First-principles data

| Crystal | Symmetry | System | Functional | Remark | Result |
|---|---|---|---|---|---|
| Mo3Si (trimolybdenum silicide) | No. 223 | lanthanum incorporated on the silicon sublattice | RPBE on r2SCAN geometries | not checked against measurements | La impurity formation energy, referenced to bulk La and bulk Si 6.22 eV |
| one additional Ni atom in an amorphous SiOₓ network with x = 1.75 | - | charge -1, Fermi level at mid-gap, mean over cells' lowest sites | DD-PBE0 on r2SCAN geometries | not checked against measurements; the glass is a bond-switching model | solution energy relative to a free nickel atom 1.24 eV |